Computed values

SevenNet-0 (machine-learned potential) predicts that the strontium zirconium titanium oxide Sr2ZrTiO6 (space group P4mm) has a ΔEf of -3.20 eV per atom. Stillinger-Weber (force field) predicts that Zn3CdTe2Se2 (space group Cmm2) has an atomic volume of 26.8 Å³/atom.